First-principles data

formula, space group, case, theory, remark, result
"O adsorbed on clean Au(111), coverage 6.9 nm⁻²", -, "reaction 1/2 O2(g) → O(surface), 0.87 nm² slab cell", r2SCAN+rVV10, "this method missed its lab check; a rebuilt layer, which a real surface needn't reach", "integral reaction energy at this coverage, averaged from zero coverage -0.19 eV; avg. reaction energy, initial coverage 4.6 nm⁻², final coverage as stated -0.30 eV"
ferroelectric Pca2_1 Hf₀.₅Zr₀.₅O₂(001) film sandwiched between W(110) electrodes under short-circuit conditions, -, "8 cation planes thick, ordered alloy, bcc W strained to fit the film, abrupt single-domain model, polarization counted from cubic fluorite, with V in place of all the outermost cations and 1/2 O added for each outermost cation at its top interface", r2SCAN+rVV10, not checked against measurements; an energy is sensitive to spin, up-polarity energy with respect to down polarity -0.78 J/m²
"Ta(NMe2)5 adsorbed on bare NiSi(010), in the setting Pnma, whose b is the shortest axis", -, "adsorbed without dissociation, 0.44/nm²", r2SCAN+rVV10, "the thin slab distorts; the surface is metastable, as it has a lower form; at best metastable, as a reacted form is lower in r2SCAN+rVV10", deformation energy of the surface 0.40 eV; E_def(adsorbate) 1.75 eV; interaction energy between the deformed adsorbate and the deformed surface -3.73 eV; non-local dispersion part of the adsorption energy -1.05 eV
a-InGaO (In:Ga = 1:1), -, "11 non-hydroxyl O atoms (those within 4 Å of the defect) at interstitial H (charge -1; as a hydroxyl; nearest metals Ga at 2.3 Å, Ga at 2.5 Å, In at 2.6 Å, Ga at 2.6 Å and In at 2.9 Å)", DFT (r2SCAN), "not checked against measurements; a learned potential made the glass; metals trap two of the electrons, and in HSE06 such forms are almost never as stable as charge +1; includes a lasting rearrangement of the glass; without the cell's charged background, about 0.2 eV higher per unit of positive charge", mean initial-state ΔE_B(O 1s) relative to the same atoms with no defect -0.13 eV
Mo diffusion along the (10-11)[1-210] symmetric tilt grain boundary in hcp Ru, -, -, RPBE, the same calculation in r2SCAN missed its lab check, energy of substitutional Mo above the most favourable Mo configuration there 0.00 eV; energy difference between the substitutional Mo–vacancy pair on Ru sites and the most stable state of Mo there 1.89 eV
AlN, -, "pair made of Be substituting for Al and C substituting for N, lowest-energy structure taken separately for each charge", DD-r2SCAN, the pair may not be bound; its two charges lie on unlike sites or axes; not checked against measurements, "(-1/-2) double acceptor level above the valence band 3.50 eV; pressure coefficient of the (-1/-2) transition level relative to the valence band maximum 3 meV/GPa; pressure coefficient of the (-1/-2) transition level relative to the conduction band, as depth below the CBM 41 meV/GPa"
initially adsorbate-free W(110) slab with H added at an areal density of 3.5 nm⁻², -, "recoil ejection of WH from the surface, kick along the outward normal to the group WH as a whole with ligands that it shared with its neighbours, which has 10 W-W and 2 H-W bonds to the surface and whose W lies 1.06 Å below the highest atom, 0.85 nm² cell at 0 K", r2SCAN molecular dynamics, this method missed its lab check on differences between elements' cohesive energies, threshold recoil energy (at which the W leaves as W) 10.6 eV
bare MgO(100), -, "W atom (in F5W; bonded to 5 F, and to 2 O of the surface) of the adsorbed product of the step WF6 → WF5* + F*, coverage 0.71 per nm²", r2SCAN ΔSCF on r2SCAN+rVV10 geometries, "its lab check passed, but had no case like this; its calibration, in a metal, may not carry over; the product may have lower forms; less sure, as electrons probably drifted into a level that the hole pulls down; less sure for a transition metal in a compound", "W 4f7/2 BE (vs. E_vac of the adsorbate-free surface, one-point calibration to experiment) 40.97 eV"
bare (111)-oriented palladium surface, -, "Si atom (in SiH; bonded to H, and to 3 Pd of the surface) of reacted SiH4 (split into SiH (on Pd) and 3 × H (on Pd)), adsorbed at an areal density of 0.95/nm²", r2SCAN ΔSCF on r2SCAN+rVV10 geometries, not checked against measurements; other products may be lower, "work-function-corrected Si 2p3/2 binding energy shift vs. Si with 4 bonded H neighbours in SiH₄ vapour (Φ of the adsorbate-free surface added) -2.37 eV; Si 2p3/2 binding-energy shift excluding final-state relaxation, with the pre-adsorption surface work function added (reference: Si bonded to 4 H in gas-phase SiH₄) 1.71 eV; final-state (FS) term of the Si 2p3/2 CLS (ref. Si bound to 4 H in SiH₄ gas, adsorbate-free surface WF added) -4.08 eV"
O₂ adsorbed at the a-Si₃N₄ surface with 4.3 nm⁻² F and 4.3 nm⁻² NH, -, "adsorbed without dissociation, 0.86/nm²", HSE06-D3//r2SCAN+rVV10, "not checked against measurements; one small patch, and a learned potential made the glass; the surface is metastable, as it has a lower form; at best metastable, as a reacted form is lower in r2SCAN+rVV10", E_ads (negative for stable adsorption) -0.16 eV
"Zn-O bond cleavage in Zn(OH)(H₂O)₂-OZn(OH)(H₂O)₂ (a cluster model for In, Ga, Zn or Sn oxides such as IGZO or ITO) by aqueous HF", -, "pathway with the entering group first bound to the metal, at 1 M etchant with 3 more explicit waters", ωB97M-V/C-PCM//B3LYP-D4, "this method missed its lab check; includes the metal's uptake of water; the metal may hold too few waters; forms with a further bridge, which can be much lower, were left out", "reactant-complex free energy at 25 °C, referenced to the free reactants -38.7 kJ mol⁻¹"
GaP, -, "Hf substituting for Ga, charge -1, spin 1, about C3v symmetry, nucleus: P with 4 Ga at 2.35 to 2.36 Å, 5.98 Å from the atom with the most spin, mean of 6 alike", hybrid DFT (HSE06), the isotropic part lacks core polarization, isotropic hfcc a(³¹P) 13.0 MHz; b(³¹P) (A∥ = a + 2b) 0.79 MHz
crystalline AlSb (F-43m) containing 6.25 Ge_Al impurities per hundred Al sites (1.1×10²¹ cm⁻³), -, "ordered neutral dopants, r2SCAN+rVV10 lattice parameters of the pristine host, spin-orbit coupling neglected", HSE06 on r2SCAN geometries, not checked against measurements; its carriers are neither clearly free nor bound, L-valley energy relative to the conduction band minimum in the undoped host 0.191 eV; CBM-referenced Gamma-valley energy of the dopant-free host 0.524 eV
bare bixbyite Y2O3(111), -, "etch step CH3F(g) → CH3 (on 1 O) + F (on 3 Y) (CH3F breaking its C-F bond), 1.94 nm² cell", HSE06-D3(BJ)//r2SCAN+rVV10, -, "calculated gap between the highest occupied and lowest unoccupied levels of the thin slab before reaction, including surface states 4.36 eV; E_HOMO (slab, before reaction, vs. vacuum) -6.38 eV; lowest unoccupied orbital energy of the initial slab on the absolute vacuum scale -2.01 eV; calculated electronic band gap of the thin slab in the transition structure, with surface states included 2.63 eV; calculated band gap of the thin slab with adsorbed products, including surface states 4.38 eV"
a-GaZnO (Ga:Zn = 5:1), -, "Zn atom (bonded to 3 O; 3.92 Å from the defect) at an O vacancy holding one H (charge +1; as H on metal; the missing O was bonded to 3 Ga; nearest metals Ga at 1.7 Å, Ga at 1.8 Å, Ga at 2.6 Å, Ga at 3.3 Å and Ga at 3.4 Å)", LAK on r2SCAN geometries, such values missed their lab check; a learned potential made the glass; includes a lasting rearrangement of the glass, nuclear quadrupole coupling constant C_Q of ⁶⁷Zn 35.0 MHz
normal spinel MgAl₂O₄, -, interstitial Au atom, DD-RSH-CAM, "a lower state may be missing; spin-orbit coupling matters here, and is left out; less sure for a partly filled d or f shell; the carriers may be the host's own; a charge may not be stable; the host's gap may be too wide; this method missed its lab check", (+4/+3) transition level above the valence band 1.69 eV; (+4/+3) transition level below the conduction band 7.54 eV
"NH₂/H-terminated Si(100)-(2×1) (one of each per dimer, all NH₂ on the same side of the dimer row)", -, "band of the symmetric Si-C stretch of CH3 bonded to Si (one mode per cell) at the reacting site after the step N-H* + SiMe3(NMe2) → N-SiMe3* + HNMe2, 1.2 nm² per periodic cell", r2SCAN+rVV10, not checked against measurements; the product may have lower forms, IR intensity per cell with the field normal to the surface 6.7 km/mol
cuprite Cu₂O, -, "pair made of Zn substituting for Cu and Zn substituting for Cu, lowest-energy structure taken separately for each charge", HSEsol, not checked against measurements, "relaxation volume (charge state +1, electron reservoir at the VBM) 5.4 Å3; relaxation volume in charge state +1 with the Fermi level at the conduction band minimum 9.1 Å3"
the gas-phase protolysis RhF6 + (CH3)3CNH2 → Rh((CH3)3CNH)F5 + HF, -, -, ωB97X-D3(BJ), -, "activation entropy at 298 K and 1 bar from separated reactants, quartet path -134.5 J/(mol K); zero-point vibrational energy contribution to the activation enthalpy from separated reactants, quartet path -7.0 kJ mol⁻¹"
"breaking by HF in the presence of H₃O⁺, in water, of the Si-Si bond of an edge SiF₂-Si on a ten-atom silicon cage capped with H (a (100)-face cluster model of silicon)", -, "associative mechanism, 3 additional explicit waters, preformed etchant complex at 1 mol/L", PBE0-D3(BJ)/SMD//B3LYP-D4, "this method missed its lab check; the change with temperature is unreliable; B3LYP-D4 and ωB97M-V disagree, so the saddle may be misplaced", per-bond log10 TST rate (rate in s⁻¹) for 1 M preassociated etchant at T = 80 °C -4.3
SnF₄ (001), -, "reaction Sn(dmae)* + 3 F* → Sn vacancy + SnF3(dmae)(g) (dmae = 2-dimethylaminoethoxide) at a top Sn atom (originally bonded to 6 F), 1.65 nm² slab cell", rev-vdW-DF2//r2SCAN+rVV10, not checked against measurements, E_des(etch product) 4.07 eV
amorphous InGaZnO₄ quenched at 3 K/ps, -, "Ga atom (with a share of the trapped electrons; neighbours O at 1.93, 2.03, 2.03 and 2.07 Å; nearest metal Ga at 2.60 Å; 1.21 Å from the defect) at an O vacancy with one H 3.7 Å away (charge -1; as H on metal; the missing O was bonded to 1 In, 1 Ga and 2 Zn; the metals nearest to the vacant site are Ga at 1.2 Å, Ga at 1.7 Å, Ga at 2.8 Å, Zn at 3.0 Å and In at 3.3 Å)", LAK ΔSCF on r2SCAN geometries, "not checked against measurements; a learned potential made the glass; it may ionize in a larger cell; metals trap two of the electrons, and in HSE06 such forms are almost never as stable as charge +1; without the cell's charged background, about 0.2 eV higher per unit of positive charge", core-electron binding energy shift ΔCEBE of Ga 2p from the Ga mean in the defect-free film -0.49 eV
extra Co atom in organosilicate glass (SiCOH) whose bridges are one-quarter CH₂, -, "charge state +2, E_F at midgap, averaged over the lowest-energy site of each cell", PBEsol on r2SCAN geometries, not checked against measurements; the glass is a bond-switching model, solution energy relative to bulk Co 5.99 eV; solution energy relative to an isolated Co atom 0.17 eV
α-cristobalite SiO₂(101) with 4.9 Q3 silanols (single Si-OH) per nm², -, "reaction O-H* + FeCp2 → O-Fe(C5H5)* + CpH (first ligand exchange), in-plane supercell area 1.63 nm²", transition-state theory on HSE06-D3(BJ)//r2SCAN+rVV10, r2SCAN+rVV10 missed its lab check on barriers; a higher saddle may lie on the way; a spin crossing wasn't calculated; a structure isn't fully relaxed; its electronic state is in doubt; the path was followed in a higher electronic state, "lg(k/s⁻¹), adsorbed state → TS, at 100 °C -11.1; lg(k/s⁻¹), adsorbed state → TS, at 200 °C -5.9; lg(k/s⁻¹), adsorbed state → TS, at 300 °C -2.5; lg(k/s⁻¹), adsorbed state → TS, at 400 °C -0.2"
the reaction HCHO* → HCO* + H* on Ir(111) precovered with 1.9 hfac per nm², -, "1.61 nm² cell, hfac: hexafluoroacetylacetonate", harmonic transition-state theory on r2SCAN+rVV10//rev-vdW-DF2, the same calculation in rev-vdW-DF2 missed its lab check on clean surfaces' barriers; any barrier to entering the layer is left out; the saddle is mainly another motion than the bond's breaking, "base-10 logarithm of the reaction probability per incident gas molecule at 300 °C, if not blocked by the layer 0.0"
alpha-Al₂O₃, #167, "pair made of Ga substituting for Al and N substituting for O, charge +2, spin 1/2, about C1 symmetry, nucleus: Al with 5 O at 1.84 to 1.98 Å and 1 N at 1.96 Å, 1.96 Å from the atom with the most spin", hybrid DFT (HSE06), the isotropic part lacks core polarization, aluminum-27 A-tensor principal value closest to zero -18.8 MHz; principal ²⁷Al hyperfine coupling of second-largest magnitude -20.3 MHz; principal ²⁷Al hyperfine coupling of largest magnitude -20.4 MHz
rhombohedral perovskite LaAlO₃, -, "pair made of Mg substituting for Al and N substituting for O, lowest-energy structure taken separately for each charge", hybrid DFT (HSE06), "rough, as the host's stress is far from linear; not checked against measurements", "hydrostatic strain-induced shift in formation energy for charge state q = +2 at ΔV/V = -1.5%, with E_F at the valence band maximum 336 meV; hydrostatic strain-induced shift in formation energy for charge state q = +2 at ΔV/V = +1.5%, with E_F at the valence band maximum -339 meV; E_form(ε_biax = +2%) − E_form(ε_biax = 0), (001) plane, q = +2, E_F = E_V -707 meV; formation enthalpy change of the defect in charge state +2 with uniaxial loading along [100] to -1% strain, preferred orientation, Fermi energy at the valence-band edge 221 meV; formation enthalpy change of the defect in charge state +2 with uniaxial loading along [100] to +1% strain, preferred orientation, Fermi energy at the valence-band edge -49 meV"
zinc blende ZnO with Li on 4.17% of the cation sites and Al on 4.17% of the cation sites, -, "stress-free, one quasi-random Zn44Li2Al2O48 cell", DFT (PBEsol), not checked against measurements, a-axis length 4.531 angstrom
"fluorinated monoclinic HfO2(-111), with 18.3 F per nm²", -, "reaction Hf* + 4 F* + 2 HBr(g) → Hf vacancy + HfF2Br2(g) + 2 HF(g) at a top Hf atom (originally bonded to 6 F; already out on the surface, 6.3 Å from its lattice site), in a rebuilt form of the surface, 1.31 nm² cell", RPBE//r2SCAN+rVV10, "r2SCAN+rVV10 missed its lab check on which materials etch; the surface has many rebuilt forms, and lower ones may exist; the surface is metastable, as it has a lower form", energy of the overall reaction per atom removed 1.35 eV
"rearranged form of bare monoclinic HfO2(001), then modified (O replaced by 2 F: 8.5 per nm²)", -, "recoil ejection of HfF from the surface, kick along the outward normal to the group HfF as a whole, which has 1 Hf-O and 5 Hf-F bonds to the surface and whose Hf lies 1.57 Å below the highest atom, 1.06 nm² cell at 0 K", RPBE on r2SCAN geometries, not checked against measurements, frozen-fragment dissociation energy for loss of neutral HfF 18.54 eV
one added water molecule (whole or as two hydroxyls) in amorphous In-Ga oxide (In:Ga = 2:1), -, "at a site beside a void where it rests at charge 0 as two hydroxyls, with O bonded to Ga at 2.05 Å, In at 2.15 Å, In at 2.35 Å, and O bonded to Ga at 2.10 Å, In at 2.13 Å, In at 2.23 Å", DFT (r2SCAN), "a learned potential made the glass; not checked against measurements, and a related check on crystals missed; one site in one model", relative energy of the two-OH form (intact molecule taken as zero) -1.07 eV
a-InZnO (In:Zn = 5:1), -, "O atom (bonded to 4 In at 2.14 to 2.21 Å), defect-free quenched configuration #5", HSE06 on r2SCAN geometries, such values missed their lab check; a learned potential made the glass, ¹⁷O QCC (C_Q) 2.87 MHz